rocksalt HgS by r²SCAN (remark: doubtful: it includes the strain energy of another functional's geometry) => energy relative to the P3221 structure 190.2 meV/atom